Simulation summary

the study of a defect in DD-RSH-CAM (with r2SCAN's lattice and size correction) predicts that P on S's site in ZnBeS2 in Pna21 has a donor level below the CBM (DD-RSH-CAM) of 3.95 eV, a defect acceptor level above the VBM (DD-RSH-CAM) of 1.52 eV and a min(E<sub>T</sub> − E<sub>V</sub>, E<sub>C</sub> − E<sub>T</sub>) for the deepest defect level in DD-RSH-CAM of 1.52 eV. the study of a defect in DD-RSH-CAM (with r2SCAN+rVV10's lattice and size correction) gives a vacancy on the S sublattice (VS) in LiBaAgGeS<sub>4</sub> in P-42<sub>1</sub>m a donor level below the CBM (DD-RSH-CAM) of 2.46 eV, a defect acceptor level above the VBM (DD-RSH-CAM) of 3.36 eV and a DD-RSH-CAM depth of the deepest anion vacancy defect level, measured from the nearer of the VBM and CBM of 1.11 eV.